DFT results

Compound, Symmetry, Method, Color coordinate L*, CIE 1976 a* coordinate, Colour coordinate b*, C*
Mo4Nb3Ti2, #164, DFT (r2SCAN), 81, 1, 1, 2
CaMgIn5, P4/mmm, DFT (r2SCAN), 91, 1, 3, 3
Nb2MoB6, P6/mmm, DFT (r2SCAN), 87, -2, 1, 3
Au3Ag4, #12, DFT (r2SCAN), 93, -4, 26, 26
IrNiLa, #74, DFT (r2SCAN), 78, 5, 3, 6
PdMgLa, #189, DFT (r2SCAN), 81, 1, 14, 14
Cu5Pt6Ti, #65, DFT (r2SCAN), 83, -1, 0.00, 1
ZnAgBaSb2, #119, r2SCAN+rVV10, 71, 0.00, -4, 4